First-principles data

## monoclinic InGa2AlAs4 in Pm
HSE06@PBE results
theoretical band-gap energy: 1.28 eV

## trigonal TaMoS2Se2 in P3m1
LDA results
E_f: -0.97 eV/atom

## monoclinic Ta5MoC6 in C2/m, at 20 GPa
PET-OMat-S (machine-learned potential) results
volume per atom: 10.5 Å^3/atom

## IrO2, sheet
PBEsol results
work function φ: 6.28 eV

## tetragonal Sb2GaAs3 in I-4m2
PBEsol results
volumetric mass density: 5.337 g cm⁻³
average nearest-neighbour interatomic distance: 2.604 angstrom
unit cell dimension a: 3.984 angstrom
lattice constant c: 21.09 angstrom
average nearest-neighbor distance at the 4-coordinate Sb site: 2.769 angstrom

## Os2AuZn4Ga in R-3m
PET-OMAD-S (machine-learned potential) results
E_f: 0.26 eV/atom

## cubic Ge3N4 in I-43d
LDA results
remark: doubtful: it includes the strain energy of another functional's geometry
E_f: -0.32 eV/atom
experiment: Ge3N4 (phase not stated): formation enthalpy = -15.7 kcal/mol (298 K)

## hexagonal Hf2NbMoN4 in P-6m2, +0.5% biaxial strain in the (0001) plane
PBEsol results
out-of-plane strain normal to (0001): -0.315 %